DFT results

formula & symmetry & theory & remark & alloy formation enthalpy from the I-42m parent compounds AgHg2GaSe4 and AgHg2GaS4 [meV/atom] \\
\hline
AgHg2GaSe2S2 & Fmm2 & PBE0-1/3 & doubtful: it includes the strain energy of another functional's geometry & 6.056 \\